monoclinic Zr4Ir3Pd [Pm] by r2SCAN => volume 19 Å³ per atom
triclinic Na2Sb5O3(SCN)2F9 [P-1] by r2SCAN+rVV10 => volume 16 Å³ per atom
tetragonal Ba2MnSe2F2 [P-4m2] by r2SCAN => volume 24 Å³ per atom
orthorhombic TmPtGa [Pnma] by r2SCAN => volume 19 Å³ per atom
V3Cr2Au [P4/mmm] by r2SCAN => volume 14 Å³ per atom
tetragonal Sr2MgZn4Si3 [P-4m2] by r2SCAN => volume 20 Å³ per atom
CaPd4As2 [P42/mnm] by r2SCAN => volume 17 Å³ per atom
orthorhombic Y6AuZn5 [Cmmm] by r2SCAN => volume 23 Å³ per atom
cubic Fr2NaCmBr6 [Fm-3m] by r2SCAN+rVV10 => volume 37 Å³ per atom
Sn5S2Br6 [C2/m] by r2SCAN+rVV10 => volume 30 Å³ per atom
Y5Au [C2/m] by r2SCAN => volume 30 Å³ per atom
tetragonal Hf2ZrIr9 [P4/mmm] by r2SCAN => volume 15 Å³ per atom
PuAm6O12 [R-3] by r2SCAN => volume 15 Å³ per atom
TiNb7 [I4/mmm] by r2SCAN => volume 18 Å³ per atom
orthorhombic UMnAl2 [Cmcm] by r2SCAN => volume 17 Å³ per atom
monoclinic BaPd8P2 [C2/m] by r2SCAN => volume 17 Å³ per atom